Calculated properties

Formula  System  Functional  Remark  Result
otherwise clean GaAs(001) with the β2(2×4) reconstruction  reaction SH* → S* + H* (decomposition of an adsorbed fragment; the group's H moves to a surface As atom that is three or more bonds from its site, and its S atom bonds to a surface Ga atom that is two bonds from its site) at a threefold atom at the trench's edge and the dimer atom that it bears (Ga-SH and As-H), slab model with a 2.55 nm² lateral cell  r2SCAN+rVV10  -  H-As distance at the transition state (a bond that the reaction forms) 1.65 Å; S-Ga distance at the transition state (a bond that the reaction forms) 2.44 Å; S-H distance at the transition state (a bond that the reaction breaks) 1.94 Å; lower bound on the transition state's imaginary frequency 434 cm-1
underdense amorphous InGaZnO4 of density 5.53 g/cm³  O vacancy holding one H (charge 0; as H on metal; the missing O was bonded to 1 In, 1 Ga and 1 Zn; nearest metals Ga at 1.7 Å, Zn at 2.2 Å, In at 2.3 Å, Ga at 2.8 Å and Ga at 3.3 Å)  LAK on r2SCAN geometries  not checked against measurements; a learned potential made the glass; it may ionize in a larger cell; this form is never the stable one in HSE06  standard deviation of the whole ESR pattern from In, Ga and H hyperfine splittings 760.1 mT; standard deviation of the whole ESR pattern from In, Ga and H hyperfine splittings (without the nucleus that adds most) 32.2 mT; participation ratio of the spin (as a share of a cell of about 170 atoms) 0.033
subsurface interstitial O under the Ru(10-10) surface  the most weakly bound atom of an adsorbed layer of 4.3 O atoms/nm² (3 per cell), with the others left on the surface, most stable site up to 2.15 Å deep  BEEF-vdW on rescaled rev-vdW-DF2 geometries  the same calculation in rev-vdW-DF2 missed its lab check on pure metals  energy relative to O on the surface 3.20 eV
α-aluminium oxide  rhenium substitutional on aluminum, charge +1, spin 3/2, about C3 symmetry, nucleus: Al with 6 O at 1.85 to 1.98 Å, 3.53 Å from the atom with the most spin, mean of 3 alike  PBEsol on HSE06 geometries  the sign means little, as η is near 1  quadrupole coupling eQVzz/h of ²⁷Al -1.36 MHz